Within PBEsol+DMFT, the (10-10) surface of CrPdP (space group P-62m) (5.5 Å film) is found to have a theoretical band gap E_g of 0.00 eV.

Within HSE06, Lu substituting for La (next to 10 Ge and 2 Pt) in La2PtGe3 (space group Pmm2) (1 in 8) is found to have a ΔE_sub of 0.85 eV.

Ba2TiSe4 (space group I4/mmm) was studied in PET-OMat-S (machine-learned potential), where its ΔH_f equals -1.62 eV per atom.

Within r2SCAN, the (010) facet of ZrGa2 (space group Cmmm) (12.8 Å thick film) is found to have a mean nearest-neighbor separation of 2.786 angstrom, a geometric slab thickness excluding atomic radii of 10.85 angstrom and a smallest interatomic separation of 2.747 angstrom.

Within HSE06, As substituting for Ti in tetragonal SrTiO3 (space group I4/mcm) (1 in 8) (remark: doubtful: it includes the strain energy of another functional's geometry) is found to have a ΔE_sub of 7.54 eV.

ZrAu3 (space group Pmmn) was studied in TASK, where its near-Fermi-level density of states (DOS, window half-width ≈ 0.4 eV) equals 0.417 states/eV per atom.

Within PBEsol, the (11-20) facet of CsPbBiCl6 (space group P312) (11.0 Å thick film) is found to have a surface energy σ of 0.16 J/m^2.

Ag(Ir) (site 1 of 3) in Ta3Ir5 (space group Cmmm) (1/20 substitution) was studied in HISS, where its near-Fermi-level density of states (DOS, window half-width ≈ 0.4 eV) equals 0.457 states/eV per atom.